Within PBE, a (110) slab of ZnBeO2 (I-42d) (6.1-Å-thick slab) is found to have a ⟨d_NN⟩ of 1.675 Å, a geometric slab thickness excluding atomic radii of 4.898 Å and a minimum nearest-neighbour distance of 1.540 Å.